Calculated properties

According to HSE06 ΔSCF on r2SCAN geometries, the Cl_O–Ge_Al complex in α-Al₂O₃ (R3̄c, #167) (charge -2, atom: Cl with 3 Al at 2.11 to 2.22 Å, 1 Ge at 2.65 Å and 3 O at 2.71 to 2.73 Å, part of the defect) (remark: such values missed their lab check, which had only other elements) has a Cl 2p binding energy minus that of chlorine substituting for oxygen in charge state +1 of -2.18 eV. According to r2SCAN ΔSCF, Cl on O's site next to Y on Zr's site in monoclinic ZrO2 (P21/c) (charge 0, on the O site with 3 Zr at 2.05 to 2.16 Å, atom: Cl with 4 Zr at 2.44 to 3.28 Å, 9 O at 2.62 to 3.02 Å and 1 Y at 2.69 Å, part of the defect) (remark: such values missed their lab check, which had only other elements) has a Cl 2p binding energy minus that of chlorine substituting for oxygen in charge state +1 of -0.25 eV, an initial-state contribution to the Cl 2p core-level shift relative to substitutional Cl on the O site in charge state +1 of -0.29 eV and a core-hole screening contribution to the Cl 2p binding-energy shift with respect to substitutional Cl_O with charge +1 of 0.04 eV. At the r2SCAN ΔSCF level, the B_Si–Cl_C complex in 4H-SiC (4H polytype, charge +2, on the Si site with 4 C at 1.88 to 1.89 Å and the C site with 4 Si at 1.88 to 1.90 Å, atom: Cl with 3 Si at 2.24 to 2.25 Å and 1 B at 2.37 Å, part of the defect) (remark: such values missed their lab check, which had only other elements) shows a Cl 2p binding energy minus that of chlorine substituting for carbon in charge state +3 of -0.70 eV, an initial-state contribution to the Cl 2p core-level shift relative to substitutional Cl on the C site in charge state +3 of -0.77 eV and a core-hole screening contribution to the Cl 2p binding-energy shift with respect to substitutional Cl_C with charge +3 of 0.07 eV.